Computed values

- orthorhombic Sn3PbSe2Te2 [Fmm2]: GGA-PBEsol calculated VBM–CBM gap 0.00 eV
- rhombohedral LaCdPTe [R-3m]: r²SCAN elastic constant C33 20.77 GPa, elastic constant C44 4.70 GPa, ν (Hill average) 0.269, isotropic aggregate V_P 2.631 km s⁻¹, transverse elastic wave velocity in the polycrystal 1.480 km s⁻¹, Debye temperature derived from elastic moduli 155.9 K
- trigonal RbAlSe2O8 [P-3m1], at 12 GPa: optB88-vdW electron effective mass m* 0.53 m_e
- KMg4Bi3 [P4/mmm]: WC cell volume per atom 31.5 Å³ per atom
- La8P2Te4SeS [C2/m]: PET-OMat-S (machine-learned potential) wavenumber of the lowest-lying optical phonon at the Brillouin zone centre (negative if imaginary) 60.67 cm-1
- tetragonal TaCu2Al5 [I4/mmm], at 6 GPa: SCAN density of states within about 0.2 eV of the Fermi energy 0.337 states/eV per atom
- Cd2Pb3Sn3S8 [Pmm2], +1% uniaxial strain along [100]: r²SCAN strain-induced change in total energy 0.449 meV per atom, uniaxial stress (tension positive) 0.639 GPa
- GaAl6Sb4As3 [R3m], +3% biaxial strain in the (0001) plane: TM calculated VBM–CBM gap 0.35 eV